When monoclinic HfTa<sub>3</sub>O<sub>8</sub> in C2/m is calculated with LAK, the D(E) averaged from about 0.4 eV below to about 0.4 eV above E<sub>F</sub> is 0.393 states/eV per atom.
When cubic CuRu<sub>2</sub>P<sub>2</sub>I<sub>2</sub> in F-43m is calculated with DFT-PBE, the D(E) averaged from about 0.4 eV below to about 0.4 eV above E<sub>F</sub> is 0.438 states/eV per atom.